Calculated properties

DFT (LDA) run on matlockite (PbFCl) (P4/nmm), -1% biaxial strain in the (100) plane finished: strain energy per atom = 1.079 meV per atom, average in-plane stress (tensile positive) = -0.928 GPa
PET-OMat-S (machine-learned potential) run on Ni2H (R-3m), +1% uniaxial strain along [0001], other dimensions held finished: strain energy per atom = 0.724 meV per atom, uniaxial tensile stress (negative in compression) = 2.956 GPa
DFT-PBEsol run on cubic BaTiO3 (Pm-3m), +1.2% shear strain between [001] and [110] finished: strain energy per atom = 0.595 meV per atom, tangential stress = 1.514 GPa
MACE-MPA-0 (machine-learned potential) run on ordered Mg0.125Zn0.875S (P3m1, No. 156), ε_biax = +3% in the (0001) plane finished: strain energy per atom = 14.73 meV per atom, average in-plane stress (tensile positive) = 3.634 GPa
SevenNet-l3i5 (machine-learned potential) run on Zn3SeTe2 (I-4m2), +1.2% uniaxial strain along [001] finished: strain energy per atom = 0.376 meV per atom, uniaxial tensile stress (negative in compression) = 0.369 GPa
DFT-PBEsol run on ordered Sn0.5Si0.5O2 (Cmmm, No. 65), +2.4% (001) biaxial strain, out-of-plane dimension fixed finished: strain energy per atom = 16.63 meV per atom, average in-plane stress (tensile positive) = 10.74 GPa
EAM (force field) run on Fe2Co5 (I4/mmm), -0.5% biaxial strain in the (001) plane finished: strain energy per atom = 0.198 meV per atom, average in-plane stress (tensile positive) = -0.524 GPa
DFT (LDA) run on tetragonal HfO2, -3.6% (001) biaxial strain, out-of-plane dimension fixed finished: strain energy per atom = 62.42 meV per atom, average in-plane stress (tensile positive) = -28.47 GPa
PET-OMAD-S (machine-learned potential) run on intermetallic TiVGa5 (Pmc2_1, No. 26), ε_biax = +1% in the (010) plane finished: strain energy per atom = 2.047 meV per atom, average in-plane stress (tensile positive) = 2.107 GPa
EAM (force field) run on intermetallic CoPd (Cmmm, No. 65), -2% strain applied along the [001] axis finished: strain energy per atom = 1.284 meV per atom, uniaxial tensile stress (negative in compression) = -1.482 GPa
Vashishta (force field) run on orthorhombic tridymite (SiO2) (C222_1, No. 20), ε_biax = -0.8% in the (100) plane finished: strain energy per atom = 0.406 meV per atom, average in-plane stress (tensile positive) = -0.560 GPa
DFT-PBEsol run on ordered Si0.5Ge0.5 (R-3m, No. 166), ε_biax = +1.5% in the (0001) plane finished: strain energy per atom = 5.640 meV per atom, average in-plane stress (tensile positive) = 2.745 GPa
DFT-PBEsol run on ordered NaTa0.5Nb0.5O3 (P4/mmm, No. 123), -4.5% strain along the [100] axis, no transverse cell relaxation finished: strain energy per atom = 42.50 meV per atom, uniaxial tensile stress (negative in compression) = -26.24 GPa
CHGNet 0.3.0+D3(BJ) (machine-learned potential) run on Si3GeN4SeO (P1), -0.75% biaxial strain in the (100) plane finished: strain energy per atom = 0.976 meV per atom, average in-plane stress (tensile positive) = -1.597 GPa
DFT-PBE run on palladium platinum telluride (PdPt2Te3) (Cmc2_1, No. 36), ε_biax = +1% in the (001) plane (remark: doubtful) finished: strain energy per atom = 2.084 meV per atom
SevenNet-l3i5 (machine-learned potential) run on lanthanum ruthenium aluminum oxide (La2RuAlO6) (R-3, No. 148), -0.5% strain applied along the [0001] axis finished: strain energy per atom = 0.138 meV per atom, uniaxial tensile stress (negative in compression) = -0.733 GPa
PET-MAD-S 1.6 (machine-learned potential) run on ordered Hf0.5Zr0.5O2 (Pmmn, No. 59), +2.25% shear, axes [100] and [001] finished: strain energy per atom = 0.449 meV per atom, tangential stress = 0.500 GPa
DFT-PBE run on Li2SbNbO6 (R-3, No. 148), -0.75% strain applied along the [0001] axis finished: strain energy per atom = 0.306 meV per atom, uniaxial tensile stress (negative in compression) = -1.151 GPa
SevenNet-l3i5+D3(BJ) (machine-learned potential) run on Al2GaB3N6 (Cm, No. 8), +0.75% strain applied along the [010] axis finished: strain energy per atom = 0.739 meV per atom, uniaxial tensile stress (negative in compression) = 3.481 GPa
DFT-PBE run on gallium aluminum oxide (GaAlO3) (R32, No. 155), -3.6% (10-10) biaxial strain, out-of-plane dimension fixed finished: strain energy per atom = 42.69 meV per atom, average in-plane stress (tensile positive) = -21.29 GPa
DFT-PBE run on Pt3Ti3Ge2Si (P3m1, No. 156), ε_biax = -1% in the (0001) plane finished: strain energy per atom = 3.238 meV per atom, average in-plane stress (tensile positive) = -2.983 GPa
DFT-PBE run on ordered W0.5Mo0.5Se2, two-dimensional crystal, in-plane uniaxial ε = +2.25%, ⊥ shortest lattice translation, other dimensions kept constant finished: strain energy per atom = 5.170 meV per atom, σ2D (uniaxial, tensile positive) = 2.384 N/m
PET-OMAD-S+D3(BJ) (machine-learned potential) run on BiSbSeTe2 (R3m), +1.5% biaxial strain in the (0001) plane, other dimensions held finished: strain energy per atom = 3.899 meV per atom, average in-plane stress (tensile positive) = 1.415 GPa
DFT (LDA) run on lanthanum yttrium sulfide (LaYS3) (P3m1, No. 156), +1% strain along the [11-20] axis, no transverse cell relaxation finished: strain energy per atom = 0.805 meV per atom, uniaxial tensile stress (negative in compression) = 1.085 GPa
PET-OMat-S (machine-learned potential) run on intermetallic Ti5Co11 (P4mm, No. 99), +1.6% (100) biaxial strain, out-of-plane dimension fixed finished: strain energy per atom = 6.568 meV per atom, average in-plane stress (tensile positive) = 5.311 GPa
DFT-PBE run on vanadium oxide (V6O13) (C2/m, No. 12), ε_biax = -1.5% in the (001) plane (remark: doubtful) finished: strain energy per atom = 6.144 meV per atom
SevenNet-l3i5 (machine-learned potential) run on HfZr3C4 (C2/m), +3% biaxial strain in the (010) plane, other dimensions held finished: strain energy per atom = 37.44 meV per atom, average in-plane stress (tensile positive) = 14.40 GPa
PBE+D3(BJ) run on tin zinc oxide (Sn3ZnO4) (Pmm2, No. 25), -2.25% (001) biaxial strain, out-of-plane dimension fixed finished: strain energy per atom = 9.364 meV per atom, average in-plane stress (tensile positive) = -3.729 GPa
DFT-PBEsol run on Ga5AlN6 (P31m), +3% biaxial strain in the (0001) plane finished: strain energy per atom = 25.18 meV per atom, average in-plane stress (tensile positive) = 11.57 GPa
DFT-PBEsol run on BaPbZr2O6 (Pmm2), +1% uniaxial strain along [010], other dimensions held finished: strain energy per atom = 1.132 meV per atom, uniaxial tensile stress (negative in compression) = 2.587 GPa
GFN1-xTB (tight binding) run on gallium aluminum phosphide (Ga6AlP7) (R3m, No. 160), +3% strain applied along the [11-20] axis finished: strain energy per atom = 6.006 meV per atom, uniaxial tensile stress (negative in compression) = 2.818 GPa
DFT (LDA) run on ZnCd3Te4 (P-43m), -2.4% uniaxial strain along [110] finished: strain energy per atom = 3.036 meV per atom, uniaxial tensile stress (negative in compression) = -1.197 GPa